Calculated properties

With DFT-HSE06, we obtain for hexagonal VRbBr3(10-10) surface in P63/mmc (film thickness 12.7 Å) an IP of 4.67 eV. With DFT-r2SCAN, we obtain for tetragonal SnPb3S2Se2(110) surface in P4/mmm (film thickness 14.9 Å) an IP of 4.07 eV. With vdW-DF2, we obtain for monoclinic Ga3In2As3Sb2(010) surface in Cm (film thickness 8.5 Å) an IP of 4.99 eV. With DFT-HSE06, we obtain for the (010) surface of Cs2SrZn2Se4 in C2/m (8.5 Å film) an IP of 4.61 eV. With BEEF-vdW, we obtain for monoclinic Zn3Hg2S4Se(010) surface in Cm (film thickness 5.9 Å) an IP of 6.07 eV. With DFT-r2SCAN, we obtain for the (110) surface of Ag2SnTe3 in Cmc21 (13.5 Å film) an IP of 5.13 eV. With HISS+SOC, we obtain for monoclinic HgAg2SiSe3Te(010) surface in Cm (film thickness 8.3 Å) an IP of 6.48 eV. With PBEsol+D3(BJ), we obtain for an isolated sheet of monoclinic Ge3As2P in C2/m (1-layer) an IP of 5.41 eV. With DFT-HSE06, we obtain for orthorhombic Ge2Si(100) surface in Cmc21 (11.8 Å layer with hydrogen surface passivation) an IP of 4.76 eV. Calculations on an isolated sheet of monoclinic ReWTaS6 in Cm (thickness of 3 layers) with DFT-r2SCAN (remark: doubtful) yield an IP of 5.30 eV. Calculations on monoclinic Al3InP4(010) surface in Cm (film thickness 5.9 Å) with mBEEF yield an IP of 6.12 eV. With r2SCAN+D3(BJ), we obtain for trigonal TiCsO6I(11-20) surface in P312 (film thickness 7.8 Å) an IP of 7.75 eV.